Computed values

GGA-PBEsol gives rock-salt LiCl (-0.8% [001] uniaxial strain) a ρ of 2.181 g/cm³, an average nearest-neighbor distance of 2.510 Å, a distance from chlorine to the closest atom in its first coordination shell of 2.510 Å, a distance from chlorine to the furthest atom in its first coordination sphere of 2.535 Å and a mean ε_trans of 0.199 %. Experiment gives unstrained LiCl (Fm-3m) a density of 2.07 g/cm³ (theoretical density).
GGA-PBEsol gives Na2 Nb1 O6 Ta1 (space group No. 146) a low-frequency dielectric constant of 87.5.
PET-OMAD-S (machine-learned potential) gives a two-dimensional crystal of Cl3 Y1 (biaxially strained in plane by +0.75%) a lowest optical-branch frequency at the BZ center (negative for an imaginary mode) of 48.20 cm-1.
HSE06@PBE predicts that SrLaGaO4 (space group I4mm) (+1.5% biaxial strain in the (110) plane) has a theoretical Eg^dir of 5.373 eV.
GGA-PBEsol predicts that O6 Pb2 Sn1 Zr1 (space group No. 25) (+3.6% biaxial strain parallel to (010)) has a hole conductivity effective mass (directional harmonic mean) of 0.633 m_0 and an average in-plane stress (tensile positive) of 7.189 GPa.
GGA-PBEsol gives Cd2 Mg1 S4 Zn1 (space group No. 156) an electron effective mass m* of 0.17 m_0.
r2SCAN+D3(BJ) predicts that Cd1 I3 K1 (space group No. 221) has a theoretical band gap Eg of 0.17 eV.
GGA-PBE predicts that Li2 Te2 V1 (space group No. 115) has a V/N of 26.8 Å³ per atom.